adatom–rest-atom Si(111)(2×2) dosed from the pristine state to 0.7 adsorbed HF per nm², reaction HF(g) → HF(surface, split or whole), cell area 1.53 nm² by HSE06//r2SCAN+rVV10 (remark: r2SCAN+rVV10 missed its lab check on metals; a rebuilt layer, which a real surface needn't reach) -> mean energy change of the reaction on going from zero to this coverage -3.13 eV
Ge(110), with one H on each top Ge atom, after adsorbing 8.8 O per nm², reaction O(g) → O(surface), 1.36 nm² cell by r2SCAN+rVV10 (remark: this method missed its lab check on metals) -> mean energy change of the reaction on going from zero to this coverage -5.58 eV
originally adsorbate-free diamond(100) with rows of non-buckled dimers in 2×1 order, with 7.9 Cl nm⁻² added by adsorption, reaction 1/2 Cl2(g) → Cl(surface), cell area 1.01 nm² by HSE06//r2SCAN+rVV10 (remark: r2SCAN+rVV10 missed its lab check on metals; r2SCAN+rVV10's magnetism here may be an artefact) -> mean energy change of the reaction on going from zero to this coverage -1.94 eV, ΔEr averaged over the coverage interval starting at 4.0 nm⁻² and ending at this coverage -1.82 eV
initially bare GaAs(110), after adsorbing 1.5 Br per nm², reaction Br(g) → Br(surface), 1.35 nm² cell by rev-vdW-DF2//r2SCAN+rVV10 (remark: r2SCAN+rVV10 missed its lab check on metals) -> mean energy change of the reaction on going from zero to this coverage -2.57 eV
N/Rh(100) with 10.5 N atoms nm⁻² adsorbed on the originally clean surface, reaction 1/2 N2(g) → N(surface), cell area 1.15 nm² by rev-vdW-DF2//r2SCAN+rVV10 (remark: r2SCAN+rVV10 missed its lab check; a rebuilt layer, which a real surface needn't reach; r2SCAN+rVV10's magnetism here may be an artefact) -> mean energy change of the reaction on going from zero to this coverage -0.08 eV, ΔEr averaged over the coverage interval starting at 7.0 nm⁻² and ending at this coverage 0.86 eV
4H-SiC(000-1) with a full H monolayer on the surface C atoms, after 9.2 nm⁻² of the H have been replaced by F, reaction H(surface) + HF(g) → F(surface) + H2(g), cell area 0.98 nm² by r2SCAN+rVV10 (remark: this method missed its lab check on metals; a rebuilt layer, which a real surface needn't reach; on the hexagonally stacked one of this polytype's two terraces; this coverage is unstable against its neighbours, or a lower structure was missed) -> mean energy change of the reaction on going from zero to this coverage 0.30 eV, ΔEr averaged over the coverage interval starting at 6.1 nm⁻² and ending at this coverage -0.17 eV
GaN(0001) with a 3/4 ratio of F to top-layer Ga, after replacement of 1.0 N per nm² with 3 F per N, reaction N(surface) + 3/2 F2(g) → 3 F(surface) + 1/2 N2(g), cell area 1.05 nm² by r2SCAN+rVV10 (remark: not checked against measurements; a rebuilt layer, which a real surface needn't reach; the polar slab has an unscreened field) -> mean energy change of the reaction on going from zero to this coverage -10.80 eV
ZrN(100) slab, initially bare, with F surface coverage of 7.2 atoms per square nanometre, reaction HF(g) → F(surface) + 1/2 H2(g), cell area 0.84 nm² by rev-vdW-DF2//r2SCAN+rVV10 (remark: not checked against measurements) -> mean energy change of the reaction on going from zero to this coverage -1.94 eV
(100) surface of Si0.5Ge0.5, reconstructed p(2×2) with buckled dimers and initially bare, after adsorbing 9.8 O per square nanometre, reaction H2O(g) → O(surface) + H2(g), cell area 1.23 nm² by RPBE//r2SCAN+rVV10 (remark: r2SCAN+rVV10 missed its lab check on metals; a rebuilt layer, which a real surface needn't reach; one random arrangement of the alloy) -> mean energy change of the reaction on going from zero to this coverage -1.19 eV